With r2SCAN+SOC, we obtain for Au2 Ga1 Pd1 Sc4 (R-3m) an average DOS within approximately ±0.4 eV of the Fermi level of 0.631 states/eV per atom.

With PBEsol+D3(BJ), we obtain for Ag3 Ga9 Sr1 (P-1) an average DOS within approximately ±0.4 eV of the Fermi level of 0.341 states/eV per atom.

With HSE06 hybrid DFT, we obtain for a neutral titanium monovacancy (V_{Ti}) (15-fold site) in N1 Sn1 Ti3 (Cmcm) (30-site supercell) an average DOS within approximately ±0.4 eV of the Fermi level of 0.412 states/eV per atom.

Calculations on a neutral germanium monovacancy (V_{Ge}) in Ga1 Ge1 Y1 (P3m1) (24-site supercell) with DFT-LDA yield an average DOS within approximately ±0.4 eV of the Fermi level of 0.353 states/eV per atom.

With AM05, we obtain for Mn4VPtC2 (Immm) an average DOS within approximately ±0.4 eV of the Fermi level of 1.011 states/eV per atom.

With HSE06 hybrid DFT, we obtain for a neutral In vacancy (6-fold site) in Pd2CuIn4 (R-3m) (28-atom cell) an average DOS within approximately ±0.4 eV of the Fermi level of 0.387 states/eV per atom.

Calculations on Y4PtAl3 (Pmm2) with vdW-DF3-opt1 yield an average DOS within approximately ±0.4 eV of the Fermi level of 0.858 states/eV per atom.

With HSE06 hybrid DFT, we obtain for gallium replacing aluminum (Ga_{Al}) in Al1 Ge1 Mn4 (Pmc21) (substituted fraction x = 1/4) an average DOS within approximately ±0.4 eV of the Fermi level of 0.346 states/eV per atom, a spin polarisation near the Fermi level of -24.68 %, a net spin magnetic moment per cell of 63.88 μ_B and a maximum site-projected spin moment of 4.192 μ_B.

With HSE12, we obtain for a neutral gold monovacancy (V_{Au}) (next to 3 Au) in Au3 Ga1 Sr2 (Pmm2) (24-site supercell) an average DOS within approximately ±0.4 eV of the Fermi level of 0.425 states/eV per atom.

Calculations on Hf1 Mo4 N8 W3 (Pm) with SCAN yield an average DOS within approximately ±0.4 eV of the Fermi level of 0.351 states/eV per atom.

Calculations on bismuth replacing silicon (Bi_{Si}) (site 4 of 4) in Co1 Pd3 Si4 (Pm) (substituted fraction x = 1/16) with TM yield an average DOS within approximately ±0.4 eV of the Fermi level of 0.297 states/eV per atom.

Calculations on P1 Pt3 Sr1 (C2/m) with HSE12 yield an average DOS within approximately ±0.4 eV of the Fermi level of 0.301 states/eV per atom.

Calculations on silver replacing manganese (Ag_{Mn}) in phi-Mn3Al10 (substituted fraction x = 1/6) with DFT-LDA yield an average DOS within approximately ±0.4 eV of the Fermi level of 0.549 states/eV per atom, a spin polarisation near the Fermi level of -0.69 %, a net spin magnetic moment per cell of 2.507 μ_B and a maximum site-projected spin moment of 0.662 μ_B.

With MS0, we obtain for Bi substituting for Te (site 6 of 7) in Zr3TiSeTe7 (P3m1) (1 in 21) an average DOS within approximately ±0.4 eV of the Fermi level of 0.392 states/eV per atom.

With r2SCAN meta-GGA, we obtain for zinc replacing cobalt (Zn_{Co}) (site 1 of 4) in Co7 Fe3 (P-6m2) (x_Zn = 4.76%) an average DOS within approximately ±0.4 eV of the Fermi level of 0.903 states/eV per atom, a spin polarisation near the Fermi level of -70.83 %, a net spin magnetic moment per cell of 57.6 μ_B and a maximum site-projected spin moment of 2.667 μ_B.

Calculations on a neutral C vacancy (site 3 of 4) in Zr6TiC7 (R-3m) (42-atom cell) with r2SCAN meta-GGA yield an average DOS within approximately ±0.4 eV of the Fermi level of 0.146 states/eV per atom.

With r2SCAN meta-GGA, we obtain for Au4 Pd3 Sc1 Ti1 (Cm) an average DOS within approximately ±0.4 eV of the Fermi level of 0.479 states/eV per atom and an enthalpy of mixing ΔH_mix from the C2/m end members Sc2Pd3Au4 and Ti2Pd3Au4 of 2.793 meV/atom.

Calculations on a neutral tantalum monovacancy (V_{Ta}) (site 2 of 2) in Al1 Mo1 N2 Ta2 (P4/nmm) (48-site supercell) with DFT (PBEsol) yield an average DOS within approximately ±0.4 eV of the Fermi level of 0.261 states/eV per atom.

With r2SCAN meta-GGA, we obtain for Pt2 Si1 Sr1 (P3212) an average DOS within approximately ±0.4 eV of the Fermi level of 0.357 states/eV per atom.

With r2SCAN meta-GGA, we obtain for a neutral hafnium monovacancy (V_{Hf}) in Ge3 Hf1 La1 (P63/mmc) (30-site supercell) an average DOS within approximately ±0.4 eV of the Fermi level of 0.348 states/eV per atom.

Calculations on tin replacing germanium (Sn_{Ge}) (next to 4 Ge and 4 Hf) in Ag1 Ge2 Hf1 (P4/nmm) (substituted fraction x = 1/16) with AM05 yield an average DOS within approximately ±0.4 eV of the Fermi level of 0.400 states/eV per atom.

Calculations on tantalum replacing vanadium (Ta_{V}) (site 2 of 3) in pentavanadium octasulfide (C2/m) (substituted fraction x = 1/10) with vdW-DF2 yield an average DOS within approximately ±0.4 eV of the Fermi level of 0.676 states/eV per atom, a spin polarisation near the Fermi level of 31.30 % and a maximum site-projected spin moment of 1.708 μ_B.

With SG4, we obtain for a neutral O interstitial in Hf3Pd4 (R-3) (28-atom cell) an average DOS within approximately ±0.4 eV of the Fermi level of 0.616 states/eV per atom.

With HSE06 hybrid DFT, we obtain for a substitutional ruthenium atom (Ru_{Sn}) in diamond cubic tin (substituted fraction x = 1/32) an average DOS within approximately ±0.4 eV of the Fermi level of 0.096 states/eV per atom.